According to r2SCAN+rVV10//rev-vdW-DF2, the reaction Sc(Me-amd)Cp2(g) + 3/2 SiH3N(CH3)2(g) → ScSi(s) + 27/4 C2H4(g) + 7/2 HCN(g) + 1/2 SiH4(g) (Me-amd: N,N'-dimethylacetamidinate) (remark: this method missed its lab check, putting depositions too far uphill) has a ΔE_rxn (electronic) of 11.17 eV, a free energy of reaction, ΔG_r, at 200 °C and a partial pressure of 1 bar for each gas of 4.44 eV, a free energy of reaction, ΔG_r, at 300 °C and a partial pressure of 1 bar for each gas of 3.15 eV and a free energy of reaction, ΔG_r, at 400 °C and a partial pressure of 1 bar for each gas of 1.89 eV.

At the DFT (r2SCAN) level, a Ga atom (bonded to 5 O; 3.86 Å from the defect) at interstitial H (charge -1; as H on metal; nearest metals Ga at 1.6 Å, Zn at 2.5 Å, Zn at 3.0 Å, Zn at 3.1 Å and Zn at 3.2 Å) in amorphous Ga-Zn oxide (Ga:Zn = 2:1) (remark: such values missed their lab check; a learned potential made the glass; usually not the lowest form at this charge) shows a ⁷¹Ga quadrupole coupling constant (C_Q) of 29.8 MHz and a quadrupolar asymmetry parameter η_Q of 0.53.

At the hybrid DFT (HSE06) level, the vacancy-sulfur pair (VN–SN) in 2H-aluminum nitride (charge -1, spin 1/2, about C1 symmetry, nucleus: Al with 3 N at 1.94 to 1.97 Å, with the most spin) shows a ²⁷Al nuclear quadrupole coupling constant (NQCC) of -5.34 MHz, an electric field gradient asymmetry parameter of 0.38, a net spin within the atom's Voronoi cell of 0.192 electrons, a s-orbital spin population in the atom's PAW sphere of 0.038 electrons, a spin-up minus spin-down p occupation in the atom's PAW sphere of 0.041 electrons and a d-orbital spin population in the atom's PAW sphere of 0.004 electrons.

At the DFT (r2SCAN) level, an unsupported nanowire of diameter 1.04 nm with its axis along [100], made of TiSi2 (titanium disilicide) in Cmcm (21 atoms per repeat, as Ti7Si14, 300 K, current along the wire) (remark: not checked against measurements) shows a ballistic conductance at E − E_F = -0.2 eV of 6.64 G₀, a ballistic conductance at E − E_F = -0.1 eV of 7.21 G₀, a ballistic conductance at E − E_F = +0.1 eV of 5.45 G₀ and a ballistic conductance at E − E_F = +0.2 eV of 2.70 G₀.

According to DFT (r2SCAN), the carbon-aluminum pair (CO–AlZr) in baddeleyite (zirconia) (charge +1, at a 3-fold site of O, C1 symmetry, atom: the defect's Al, with 4 O and 1 C as neighbours) has a single-atom spring constant k_max along the stiffest direction with all other atoms clamped of 28.5 eV/Å², an on-site IFC (intermediate axis, other atoms fixed) of 18.8 eV/Å² and a lowest eigenvalue of the single-atom Hessian (all other atoms frozen) of 14.4 eV/Å².

At the DFT (r2SCAN) level, an O atom (bonded to 2 In and 2 Ga; 2.46 Å from the defect) at an O vacancy holding one H (charge -1; as H on metal; the missing O was bonded to 1 In and 2 Ga; nearest metals Ga at 1.6 Å, In at 1.7 Å, Ga at 2.1 Å, Ga at 3.2 Å and Ga at 3.8 Å) in indium gallium oxide (amorphous, 1 In per 2 Ga) (remark: not checked against measurements; a learned potential made the glass; metals trap two of the electrons, and in HSE06 such forms are almost never as stable as charge +1; without the cell's charged background, about 0.2 eV higher per unit of positive charge; with the core hole its sign may differ) shows an initial-state O 1s binding energy relative to the average for oxygen in the defect-free film of -0.32 eV and an O 1s binding energy shift in the initial-state approximation, relative to the same atom without the defect of -0.23 eV.

At the r2SCAN+rVV10 level, the etch step COF2(g) → COF (on 1 P) + F (on 1 In) (COF2 breaking its C-F bond) on bare InP(110) surface (1.47 nm² cell) (remark: the path starts from an adduct; the saddle covers only a later part of the step) shows a zero-point correction to the activation barrier from the adsorbed state of -0.03 eV.

At the DFT (r2SCAN) level, nitrogen on the oxygen site (NO) in Si2N2O (disilicon dinitride oxide) in Cmc21 (charge +1, Cs symmetry) shows a ⟨d(N–Si)⟩ over 2 Si neighbors of the defect N of 1.728 Å and a net integrated spin magnetization of 2 μ_B.